HSE06 on r²SCAN geometries gives a Ga atom (neighbours O at 1.83 and 1.89 Å; H at 1.56 Å; nearest metal Zn at 2.54 Å; 1.56 Å from the defect) with the most spin in its sphere at an O vacancy holding one H (charge 0; as H on metal; the missing O was bonded to 1 Ga and 2 Zn; nearest metals Ga at 1.6 Å, Zn at 1.7 Å, Zn at 2.3 Å, Ga at 3.2 Å and Ga at 3.4 Å) in amorphous Ga-Zn-O with Ga:Zn = 1:1 (remark: not checked against measurements; a learned potential made the glass; this method's Ga and In couplings were 30 to 70% too small in two measured radicals; the isotropic part lacks core polarization; this form is never the stable one in HSE06) an isotropic ⁶⁹Ga hyperfine coupling of 693 MHz, a principal ⁶⁹Ga hyperfine value (smallest in size) of 611 MHz, a principal ⁶⁹Ga hyperfine value (middle in size) of 615 MHz and a principal ⁶⁹Ga hyperfine value (largest in size) of 854 MHz.

HSE06 on r²SCAN geometries (VASP) predicts that phosphorus on an arsenic site at an antiphase domain boundary lying on (110) in gallium arsenide (F-43m) (after sliding sideways from the ideal structure, charge 0, relative to its site in the bulk) (remark: not checked against measurements; the reference site may not be converged) has a site energy (1.1 Å from the fault's middle, beside 1 As and 3 Ga) of 0.025 eV and a site energy (3.0 Å from the fault's middle, beside 4 Ga) of -0.023 eV.

harmonic transition-state theory on r²SCAN+rVV10//rev-vdW-DF2 gives the SiFN(CH3)2_ads → SiN(CH3)2_ads + F_ads step on the Ru/Si-terminated surface of CsCl-type RuSi(110) (remark: the same calculation in rev-vdW-DF2 missed its lab check on barriers) a log10 of the forward rate constant in s⁻¹ (200 °C) of 4.1, a log10 of the forward rate constant in s⁻¹ (300 °C) of 5.9, a log10 of the forward rate constant in s⁻¹ (400 °C) of 7.2 and a log10 of the backward rate constant in s⁻¹ (300 °C, per site at unit coverages) of 11.1.

LDA on r²SCAN+rVV10 geometries gives a free-standing (-111) film of 3 cation layers cut from monoclinic (P21/c) HfO2 (bare) (remark: not checked against measurements) a surface energy (mean of both faces) of 1.40 J/m², an energy relative to the bulk monoclinic (P21/c) phase of 633.6 meV per cation and a magnitude of the difference between its faces' vacuum levels of 0.00 eV.